1. Pd2InAl (space group P4/mmm), (110) surface, 13.0 Å film: MVS (remark: doubtful) DOS near E_F (about ±0.2 eV) 0.328 states/eV per atom
2. orthorhombic TiOCl (space group Pmmn, No. 59), 2D sheet, 1L nanosheet: DFT (LDA) DOS near E_F (about ±0.2 eV) 0.530 states/eV per atom
3. tetragonal PtAu₄Ag₄ intermetallic (space group I4/mmm, No. 139): DFT-HSE06 DOS near E_F (about ±0.2 eV) 0.222 states/eV per atom
4. hexagonal ordered Ba₀.₅Ca₀.₅Ni₂Ge (space group P6̄m2, No. 187): r²SCAN+rVV10 DOS near E_F (about ±0.2 eV) 0.645 states/eV per atom
5. CoNi4 (space group I4/m), (100) surface, 8.2 Å film: DFT-HSE06 DOS near E_F (about ±0.2 eV) 0.218 states/eV per atom, DOS spin polarization near E_F 11.99 %, max. atomic spin moment m_s 2.285 Bohr magnetons
6. cubic ZrMnRh₂ intermetallic (space group Fm3̄m, No. 225): DFT-HSE06 DOS near E_F (about ±0.2 eV) 0.233 states/eV per atom, DOS spin polarization near E_F 33.34 %, max. atomic spin moment m_s 4.367 Bohr magnetons
7. monoclinic Sc₂CoSi₂ (scandium cobalt silicide) (space group C2/m, No. 12), (010)-oriented surface, 7.8 Å thick film: DFT-r2SCAN DOS near E_F (about ±0.2 eV) 0.802 states/eV per atom
8. Ti3MoRu2 (space group P4/mmm), (101) surface, 11.6 Å film: BEEF-vdW DOS near E_F (about ±0.2 eV) 0.690 states/eV per atom
9. monoclinic Sc₂Cu₂Zn₃ intermetallic (space group C2/m, No. 12), (100)-oriented surface, 12.5 Å thick film: r²SCAN+D3(BJ) DOS near E_F (about ±0.2 eV) 0.659 states/eV per atom
10. trigonal ZrNb₂CN₂(101̄0) (space group P3̄m1, No. 164), 10.9 Å thick film: DFT-HSE06 DOS near E_F (about ±0.2 eV) 0.235 states/eV per atom
11. Ir2PdGa3 (space group P4/mmm), (101) surface, 8.4 Å film: r²SCAN+SOC DOS near E_F (about ±0.2 eV) 0.387 states/eV per atom
12. tetragonal NbV₂Mo intermetallic (space group P4/mmm, No. 123), (110)-oriented surface, 8.7 Å thick film: HSE12 DOS near E_F (about ±0.2 eV) 0.696 states/eV per atom
13. TiAuAl (space group P63/mmc), (11-20) surface, 6.6 Å film: r²SCAN+D3(BJ)+SOC DOS near E_F (about ±0.2 eV) 0.959 states/eV per atom
14. PdAuIn (space group R-3m), (11-20) surface, 8.8 Å film: HSEsol+SOC DOS near E_F (about ±0.2 eV) 0.271 states/eV per atom
15. Ti2NiAl3, (10-10) film, about 9 Å thick (on the ordered crystal's own axes), with Si for the outermost Al: DFT-r2SCAN DOS near E_F (about ±0.2 eV) 0.568 states/eV per atom, DOS spin polarization near E_F -24.87 %, max. atomic spin moment m_s 0.983 Bohr magnetons
16. orthorhombic SrNi₂Ga₂ intermetallic (space group Fddd, No. 70): DFT-r2SCAN DOS near E_F (about ±0.2 eV) 0.560 states/eV per atom
17. tetragonal SrPdCuGe₂ (strontium palladium copper germanide) (space group I4̄m2, No. 119), (100)-oriented surface, 4.3 Å thick film: r²SCAN+SOC DOS near E_F (about ±0.2 eV) 0.446 states/eV per atom
18. HfN (space group P63/mmc), (10-10) surface, 8.1 Å film: rev-vdW-DF2 DOS near E_F (about ±0.2 eV) 0.350 states/eV per atom
19. tetragonal LaOsGe₃ (lanthanum osmium germanide) (space group I4mm, No. 107): DFT-PBEsol DOS near E_F (about ±0.2 eV) 0.382 states/eV per atom
20. Sr2Pd2Ga (space group Immm): DFT-HSE06 DOS near E_F (about ±0.2 eV) 0.385 states/eV per atom
21. tetragonal ScNi₅Al₄ intermetallic (space group P4/mmm, No. 123), (110)-oriented surface, 4.1 Å thick film: DFT-PBEsol (remark: doubtful) DOS near E_F (about ±0.2 eV) 0.565 states/eV per atom
22. LaYAuZn (space group P4mm): DFT-r2SCAN DOS near E_F (about ±0.2 eV) 0.756 states/eV per atom, average Fermi velocity 3.514 10⁵ m/s
23. Sc4TiIr5 (space group P4/mmm), (110) surface, 4.4 Å film: DFT-HSE06 (remark: doubtful) DOS near E_F (about ±0.2 eV) 0.374 states/eV per atom
24. tetragonal Mg₃PtAu₂ intermetallic (space group P4/mmm, No. 123), (101)-oriented surface, 9.1 Å thick film: DFT-PBEsol DOS near E_F (about ±0.2 eV) 0.359 states/eV per atom
25. tetragonal CoPtCu₂ intermetallic (space group I4/mmm, No. 139), (100)-oriented surface, 3.6 Å thick film: DFT-r2SCAN DOS near E_F (about ±0.2 eV) 0.643 states/eV per atom, DOS spin polarization near E_F -52.97 %, max. atomic spin moment m_s 2.169 Bohr magnetons
26. rhombohedral Pd₄Ag intermetallic (space group R3̄m, No. 166), (101̄1)-oriented surface, 7.1 Å thick film: BEEF-vdW DOS near E_F (about ±0.2 eV) 1.787 states/eV per atom
27. MoIr2 (space group I41/amd), (001) surface, 5.8 Å film: DFT-r2SCAN DOS near E_F (about ±0.2 eV) 1.257 states/eV per atom
28. monoclinic BaInGa₂Ge (barium indium gallium germanide) (space group C2, No. 5), (100)-oriented surface, 9.7 Å thick film: AM05 (remark: doubtful) DOS near E_F (about ±0.2 eV) 0.350 states/eV per atom
29. tetragonal Zr₂TiGe₂ (zirconium titanium germanide) (space group P4/mbm, No. 127), (101)-oriented surface, 11.6 Å thick film: DFT (LDA) DOS near E_F (about ±0.2 eV) 1.058 states/eV per atom
30. orthorhombic NbCuSn intermetallic (space group Pnma, No. 62), (010)-oriented surface, 7.8 Å thick film: WC DOS near E_F (about ±0.2 eV) 0.569 states/eV per atom
31. hexagonal YHg₃ intermetallic (space group P6₃/mmc, No. 194): r²SCAN+SOC DOS near E_F (about ±0.2 eV) 0.482 states/eV per atom
32. orthorhombic Th₂Al₂C₃ (thorium aluminum carbide) (space group Pnnm, No. 58), (010)-oriented surface, 17.3 Å thick film: optPBE-vdW DOS near E_F (about ±0.2 eV) 0.244 states/eV per atom